Calculated properties

crystal; symmetry; system; theory; E_strained − E_unstrained [meV/atom]; average in-plane normal stress (+ tensile, − compressive) [GPa]
orthorhombic ordered Hf₁.₅Zr₀.₅N; Amm2; -0.75% (100) biaxial strain; SevenNet-l3i5 (machine-learned potential); 1.586; -2.147
monoclinic Al₈C₃Si₃; Cm; -2% (001) biaxial strain; PET-OMat-S (machine-learned potential); 7.439; -3.789